Calculated properties

According to DFT-r2SCAN, CoNi3Pt2 (C2/m) has a density of 13.85 g/cm³ and a states at Fermi level of 0.833 per eV per atom.

According to r²SCAN+rVV10, K$_7$Ga$_9$S$_{16}$ (P1, no. 1) has a density of 3.02 g/cm³, an energy above competing phases of 30 meV/atom and a cohesive energy of 3.75 eV/atom.

According to DFT-r2SCAN, KThPt$_4$ (P6/mmm, no. 191) has a density of 11.87 g/cm³, an energy above competing phases of 133 meV/atom, a cohesive energy of 5.64 eV/atom and a states at Fermi level of 0.92 per eV per atom.

According to r²SCAN+rVV10, Cd$_2$ZnTe$_3$ (Cc, no. 9) has a density of 5.77 g/cm³, an energy above competing phases of 4 meV/atom and a cohesive energy of 2.49 eV/atom.

According to DFT (LDA), PtAlO$_2$ (R$\bar{3}$m, no. 166) has a density of 10.50 g/cm³, an energy above competing phases of 17 meV/atom and a states at Fermi level of 0.14 per eV per atom.

At the r²SCAN+rVV10 level, vacancy-ordered double perovskite cesium hafnium chloride shows a density of 4.00 g/cm³, an energy above competing phases of -76 meV/atom and a cohesive energy of 4.19 eV/atom. In the lab, Cs2HfCl6 (Fm-3m) shows a density of 3.9 g/cm³ (single crystal).

At the r²SCAN+rVV10 level, In$_2$Se$_5$ (C2/m, no. 12) shows a density of 5.44 g/cm³, an energy above competing phases of 55 meV/atom and a cohesive energy of 3.11 eV/atom.

According to DFT-r2SCAN, CaCuSb (P6$_3$/mmc, no. 194) has a density of 5.34 g/cm³, an energy above competing phases of -59 meV/atom, a cohesive energy of 3.63 eV/atom and a states at Fermi level of 0.02 per eV per atom.

At the r²SCAN+rVV10 level, Tl3Zn2Ta3O14 (R-3m) shows a density of 9.20 g/cm³, an energy above competing phases of 61 meV/atom and a cohesive energy of 5.47 eV/atom.

According to r²SCAN+U, Ba$_2$Sr$_2$Ni$_8$V$_7$SiO$_{32}$ (P1, no. 1) has a density of 4.87 g/cm³ and an energy above competing phases of 19 meV/atom.

At the DFT-r2SCAN level, Al$_4$HfCSe$_6$ (F$\bar{4}$3m, no. 216) shows a density of 4.32 g/cm³, an energy above competing phases of 95 meV/atom and a cohesive energy of 4.55 eV/atom.

According to DFT-r2SCAN, Ta$_4$PtZn$_2$ (Immm, no. 71) has a density of 15.17 g/cm³, a cohesive energy of 5.93 eV/atom and a states at Fermi level of 0.622 per eV per atom.

At the DFT-r2SCAN level, CaTbGe$_3$ (Pmmn, no. 59) shows a density of 6.13 g/cm³ and a states at Fermi level of 0.26 per eV per atom.

According to r²SCAN+rVV10, CdIn$_3$O$_5$F (I2$_1$2$_1$2$_1$, no. 24) has a density of 6.91 g/cm³, an energy above competing phases of 41 meV/atom and a cohesive energy of 4.34 eV/atom.

According to DFT-PBEsol, ordered Sr$_{0.25}$Ca$_{0.75}$ (Pm$\bar{3}$m, no. 221) has a density of 2.00 g/cm³, an energy above competing phases of 13 meV/atom and a states at Fermi level of 1.41 per eV per atom.

According to DFT-HSE06, Bi2Mn3InO11 (Pn-3) has a density of 8.05 g/cm³ and an energy above competing phases of 83 meV/atom.